Crystal & Symmetry & Theory & Mean Bader basin volume (Mn) [Å³] & Mean Bader basin volume (Ir) [Å³] & Mean Bader basin volume (Al) [Å³] \\
\hline
tetragonal MnIrAl2 & I4/mmm & r²SCAN & 12.9 & 30.4 & 5.7 \\